Q: What does r2SCAN give for Lu3CAs (Cmcm)?
A: The atomic volume is 19.8 Å³/atom.